At the r2SCAN molecular dynamics level, one impact of a neutral 5 eV Cl atom on (2×1)-reconstructed silicon (100) surface with one bromine atom bonded to each dimer atom (0° incidence (along the normal), aimed 0.1 Å from the top Si atom, passing an Br 2.1 Å above the top at 0.77 Å and an Si at the top at 0.10 Å, slab temperature 0 K, at the time the force on the projectile peaks) (remark: one trajectory, not a mean) shows a force on the projectile of 12.9 eV/Å, a distance from the projectile to the nearest Br atom of 1.85 Å, a depth of the projectile (below the host's highest atom, negative above it) of -3.66 Å and a kinetic energy of the projectile of 1.42 eV. According to r2SCAN molecular dynamics, one impact of a neutral 25 eV Ar atom on aminated m-HfO2(001) (μ-NH2: 3.8 per nm², μ-OH: 3.8 per nm²) (incident along the normal, aimed at a point 0.1 Å from the highest Hf atom, on a line that passes 1.90 Å from H 1.2 Å above the top and 1.82 Å from N 0.4 Å above the top, slab at 0 K, at the moment of the greatest force on the projectile) (remark: one trajectory, not a mean) has a force on the projectile of 62.7 eV/Å, a distance from the projectile to the nearest Hf atom of 1.62 Å, a depth of the projectile (below the host's highest atom, negative above it) of -0.61 Å and a kinetic energy of the projectile of 2.40 eV. According to r2SCAN molecular dynamics, one impact of a neutral 25 eV He atom on NH2- and NH-terminated a-Si3N4 (rearranged structure) (incident along the normal, aimed at a point 0.1 Å from the highest Si atom, on a line that passes 0.60 Å from H 0.7 Å above the top and 0.66 Å from N at the top, slab at 0 K, at the moment of the greatest force on the projectile) (remark: one trajectory, not a mean; a learned potential made the glass) has a force on the projectile of 32.5 eV/Å, a distance from the projectile to the nearest H atom of 0.98 Å, a depth of the projectile (below the host's highest atom, negative above it) of -0.76 Å and a kinetic energy of the projectile of 10.85 eV.